Within r2SCAN meta-GGA, the bismuth aluminum ruthenium oxide BiAlRuO6 (P42nm, tetragonal) (at 600 K) is found to have a frequency below which heat is carried (50%) of 70 cm-1 and a frequency below which heat is carried (90%) of 205 cm-1. ThNBr (P4/nmm) (at 600 K) was studied in r²SCAN+rVV10, where its frequency below which heat is carried (50%) equals 74 cm-1 and its frequency below which heat is carried (90%) equals 450 cm-1. SrGeSeO6 (P312, trigonal) (at 600 K) was studied in r2SCAN meta-GGA, where its frequency below which heat is carried (50%) equals 87 cm-1 and its frequency below which heat is carried (90%) equals 294 cm-1. the barium yttrium oxide BaY2O4 (Fd-3m, cubic) (at 300 K) was studied in r2SCAN meta-GGA, where its frequency below which heat is carried (50%) equals 56 cm-1 and its frequency below which heat is carried (90%) equals 152 cm-1. the strontium scandium fluoride SrSc2F8 (C2/m, monoclinic) (at 300 K) was studied in r2SCAN meta-GGA, where its frequency below which heat is carried (50%) equals 89 cm-1 and its frequency below which heat is carried (90%) equals 300 cm-1. Mg3MnS4 (P2/c) (at 600 K) was studied in r2SCAN meta-GGA, where its frequency below which heat is carried (50%) equals 58 cm-1 and its frequency below which heat is carried (90%) equals 232 cm-1. TiGeSi (C2/c, monoclinic) (at 600 K) was studied in r2SCAN meta-GGA, where its frequency below which heat is carried (50%) equals 88 cm-1 and its frequency below which heat is carried (90%) equals 242 cm-1. the magnesium vanadium oxide MgV2O5 (Cmcm, orthorhombic) (at 300 K) was studied in r²SCAN+U, where its frequency below which heat is carried (50%) equals 61 cm-1 and its frequency below which heat is carried (90%) equals 415 cm-1. the magnesium cadmium telluride MgCdTe2 (P3m1, trigonal) (at 300 K) was studied in r²SCAN+rVV10, where its frequency below which heat is carried (50%) equals 28 cm-1 and its frequency below which heat is carried (90%) equals 62 cm-1. BaCo2(PO4)2 (R-3, rhombohedral) (at 300 K) was studied in r²SCAN+U, where its frequency below which heat is carried (50%) equals 61 cm-1 and its frequency below which heat is carried (90%) equals 218 cm-1. WMoTe2Se2 (P3m1, trigonal) (at 300 K) was studied in r²SCAN+rVV10, where its frequency below which heat is carried (50%) equals 55 cm-1 and its frequency below which heat is carried (90%) equals 101 cm-1. the zirconium iron platinum antimonide Zr2FePtSb2 (I-42d, tetragonal) (at 600 K) was studied in r2SCAN meta-GGA, where its frequency below which heat is carried (50%) equals 63 cm-1 and its frequency below which heat is carried (90%) equals 159 cm-1. BaCdSbF (P4/nmm) (at 300 K) was studied in r²SCAN+rVV10, where its frequency below which heat is carried (50%) equals 32 cm-1 and its frequency below which heat is carried (90%) equals 77 cm-1. the potassium silver antimonide K2AgSb (Cmcm, orthorhombic) (at 300 K) was studied in r²SCAN+rVV10, where its frequency below which heat is carried (50%) equals 28 cm-1 and its frequency below which heat is carried (90%) equals 94 cm-1. spinel CdMn2O4 (at 600 K) was studied in r²SCAN+U, where its frequency below which heat is carried (50%) equals 70 cm-1 and its frequency below which heat is carried (90%) equals 335 cm-1. Within r²SCAN+rVV10, TaOBr2Cl (C2/m, monoclinic) (at 300 K) is found to have a frequency below which heat is carried (50%) of 84 cm-1 and a frequency below which heat is carried (90%) of 634 cm-1. rhombohedral BaTiO3 (at 600 K) was studied in r2SCAN meta-GGA, where its frequency below which heat is carried (50%) equals 75 cm-1 and its frequency below which heat is carried (90%) equals 358 cm-1. AlB2-type ScB2 (at 300 K) was studied in r2SCAN meta-GGA, where its frequency below which heat is carried (50%) equals 154 cm-1 and its frequency below which heat is carried (90%) equals 439 cm-1. Within r²SCAN+rVV10, δ-GeS2 (at 600 K) is found to have a frequency below which heat is carried (50%) of 32 cm-1 and a frequency below which heat is carried (90%) of 81 cm-1. EuI2 (Pnma) (at 300 K) was studied in r²SCAN+rVV10, where its frequency below which heat is carried (50%) equals 22 cm-1 and its frequency below which heat is carried (90%) equals 71 cm-1. Within r2SCAN meta-GGA, Li5NBr2 (Immm, orthorhombic) (at 300 K) is found to have a frequency below which heat is carried (50%) of 45 cm-1 and a frequency below which heat is carried (90%) of 288 cm-1. the bismuth tin selenide Bi4SnSe7 (P-3m1, trigonal) (at 300 K) was studied in r²SCAN+rVV10, where its frequency below which heat is carried (50%) equals 25 cm-1 and its frequency below which heat is carried (90%) equals 97 cm-1. BaCoOS (Cmcm) (at 600 K) was studied in r2SCAN meta-GGA, where its frequency below which heat is carried (50%) equals 49 cm-1 and its frequency below which heat is carried (90%) equals 193 cm-1. Within r²SCAN+rVV10, the rubidium thorium sulfide Rb2Th2S5 (Cmce, orthorhombic) (at 600 K) is found to have a frequency below which heat is carried (50%) of 35 cm-1 and a frequency below which heat is carried (90%) of 112 cm-1.